DFT results

Formula; Case; Theory; Remark; Result
reaction Cu(CH3N(CH2)CH2CH(CH3)O)(dmap)* → Cu(dmap)* + CH3N(CH2)CH2CH(CH3)O* on Al/Cu-terminated θ-CuAl2(101); dmap: 1-dimethylamino-2-propoxide; r²SCAN+rVV10//rev-vdW-DF2; "this method puts whole depositions too far uphill; the surface itself rearranges"; reaction energy (each species adsorbed separately) -1.24 eV
Langmuir–Hinshelwood step cyclo[C(CH2CH2)CHCHCHCH](a) + O(a) → cyclo[C(CH2CH)CHCHCHCH](a) + OH(a) over Ir(100); -; rev-vdW-DF2; not checked against measurements; reaction energy (each species adsorbed separately) -0.52 eV
H-Si(100) surface (2×1, 1 H on each dimer atom); etch step (*Si)2(*SiH)SiH + Br(g) → (*Si)2(*SiH)Si• + HBr(g) (Br• taking H), 1.18 nm² surface cell; r²SCAN+rVV10; "not checked against measurements; without the halogen atom's spin-orbit coupling"; reaction energy (from the separated reactants to the separated products) -0.51 eV
H2O* decomposition to OH* + H* over Mo(110) in the presence of coadsorbed ethylcyclopentadienyl (EtCp) at 2.3 nm⁻²; surface cell area 1.75 nm²; optB88-vdW//rev-vdW-DF2; not checked against measurements; reaction energy (each species adsorbed separately) -1.58 eV
bond cleavage in HCHO* to yield HCO* and H* on Rh(111) with an acetylacetonate adlayer of 1.9 ligands nm⁻²; 1.57 nm² cell, acac: acetylacetonate; RPBE//rev-vdW-DF2; not checked against measurements; reaction energy (each species adsorbed separately) -0.31 eV
elementary step *MoOI4 → *MoOI3 + *I on tetragonal-phase MoSi2(110) with mixed Mo/Si termination; -; optB88-vdW//rev-vdW-DF2; this method puts whole depositions too far uphill; reaction energy (each species adsorbed separately) -0.52 eV
elementary step *OH → *H + *O on the Al-terminated (100) surface of NiAl; -; RPBE//rev-vdW-DF2; not checked against measurements; reaction energy (each species adsorbed separately) -0.39 eV
reaction Al(C2H5)Br* → Al(C2H5)* + Br* on Al-terminated D023-ZrAl3(110); -; optB88-vdW//rev-vdW-DF2; this method puts whole depositions too far uphill; reaction energy (each species adsorbed separately) -0.06 eV
otherwise adsorbate-free InN(11-20) surface; reaction C2H5* + H* → C2H6(g) (recombinative desorption) at two bonded surface atoms (In-C2H5 and N-H), 1.40 nm² surface cell; RPBE//r²SCAN+rVV10; not checked against measurements; "reaction energy (to the separated products) 0.40 eV; reaction energy (to the adsorbed products, before desorption) 0.59 eV; desorption energy of the gaseous product -0.19 eV"
amorphous SiO2 with 4.1 × 10¹⁴ OH groups/cm²; "reaction O-H* + O-Sn(OH)3* → (O)2Sn(OH)2* + H2O (condensation; following O-H* + SnCl4 → O-SnCl3* + HCl and then O-SnCl3* + H2O → O-SnCl2(OH)* + HCl and then O-SnCl2(OH)* + H2O → O-SnCl(OH)2* + HCl and then O-SnCl(OH)2* + H2O → O-Sn(OH)3* + HCl; the grafted Sn is bonded to one O and one OH of the surface), 1.45 nm² supercell"; r²SCAN+rVV10; "not checked against measurements; one patch of a glass that a learned potential made"; "reaction energy (to the separated products) 0.58 eV; reaction energy (to the adsorbed products, before desorption) -0.34 eV; desorption energy of the gaseous product 0.92 eV"
SiH4(ads) → SiH3(ads) + H(ads) on Si-terminated CoSi2(111), CH2CHCH2-precovered at 6.3 nm⁻²; surface cell area 1.12 nm²; optB88-vdW//rev-vdW-DF2; "not checked against measurements; the surface itself rearranges; the layer rearranges into a higher form than its reference, and a lower one may exist; the search may have missed a lower arrangement of the layer"; reaction energy (each species adsorbed separately) 0.41 eV
reaction Hf(CH3O)(MeCp)2N* → Hf(CH3O)(MeCp)2* + N* on Hf/N-terminated HfN(100); -; optB88-vdW//rev-vdW-DF2; this method puts whole depositions too far uphill; reaction energy (each species adsorbed separately) 2.25 eV
the reaction SiH3CH3* → CH3* + SiH3* on Si-terminated NbSi2(10-12) precovered with 6.5 Br per nm²; 1.53 nm² cell; r²SCAN+rVV10//rev-vdW-DF2; "not checked against measurements; the surface itself rearranges; an adsorbed state may be short-lived"; reaction energy (each species adsorbed separately) 0.26 eV
Si0.5Ge0.5(100)(2×1) with one F per dimer atom; "etch step H(g) → H (on its neighbour Si), with the surface's Ge-Si parted (the first reaction of H• near the Ge-Si back bond of (*Si)2GeF2; once the site has reacted with 1 F2), near the site: one Si atom starts bonded to Si at 2.35, Ge at 2.39, Ge at 2.39, Ge at 2.40 Å, 1.22 nm² cell"; r²SCAN+rVV10; "not checked against measurements; one random arrangement of the alloy"; reaction energy (from the separated reactants to the product) -1.05 eV
elementary step cyclo[CH(SiCl2)CHCHCHCH]* → (Cp)* + SiCl2* on Si/Ti-terminated (131) C54-TiSi2 in the a < b < c axis convention; -; r²SCAN+rVV10//rev-vdW-DF2; not checked against measurements; reaction energy (each species adsorbed separately) -1.38 eV
the reaction CH3CH2OH* + O* → CH3CH2O* + OH* on Ru(0001) precovered with 9.8 O per nm²; 1.02 nm² cell; r²SCAN+rVV10//rev-vdW-DF2; not checked against measurements; reaction energy (each species adsorbed separately) 0.13 eV